DFT results

When an adsorbed O atom on γ-TiAl(110) with Al termination is calculated with rev-vdW-DF2, the shortest bond from adsorbate O to surface Al is 1.94 Å and the shortest bond from adsorbate O to surface Ti is 2.07 Å.
When adsorbed COOH on Al-terminated Al3Ta(110) is calculated with rev-vdW-DF2, the shortest bond from adsorbate O to surface Al is 1.94 Å, the shortest bond from adsorbate C to surface Al is 2.06 Å, the longest O-C bond length within the adsorbate is 1.33 Å and the O-H bond length within the adsorbate is 0.99 Å.
We ran rev-vdW-DF2 on OH adsorbed on bare NiAl(110) (coverage 1.08 per nm², intact) and found that its shortest bond from adsorbate O to surface Al is 1.94 Å.
When the H2O2/AlN(10-10) adsorption system with a bare substrate (coverage 1.08 per nm², intact) is calculated with r2SCAN+rVV10 (remark: at best metastable, as a reacted form is lower in r2SCAN+rVV10), the shortest bond from adsorbate O to surface Al is 1.91 Å, the shortest hydrogen bond (O-H···N, from the adsorbate's H to the acceptor) is 1.51 Å, the largest change in O-H bond length on adsorption is 0.119 Å and the largest change in O-O bond length on adsorption is 0.024 Å.
We ran r2SCAN+rVV10 on O3 on an a-Al2O3 slab with a surface density of 7.2 F per nm² (coverage 0.90 per nm², intact) (remark: the gap nearly closes, so it's sensitive to the cell and method; one small patch, and a learned potential made the glass; the surface is metastable, as it has a lower form) and found that its shortest bond from adsorbate O to surface Al is 2.06 Å and its largest change in O-O bond length on adsorption is 0.038 Å.
We ran rev-vdW-DF2 on CH3O adsorbed on the Al/Rh termination of RhAl(110) and found that its shortest bond from adsorbate O to surface Al is 1.97 Å, its shortest bond from adsorbate O to surface Rh is 2.31 Å, its C-H bond length within the adsorbate is 1.10 Å and its C-O bond length within the adsorbate is 1.45 Å.
We ran rev-vdW-DF2 on OH adsorbed on Al/Co-terminated CoAl(110) and found that its shortest bond from adsorbate O to surface Al is 1.84 Å, its shortest bond from adsorbate O to surface Co is 2.06 Å and its O-H bond length within the adsorbate is 0.97 Å.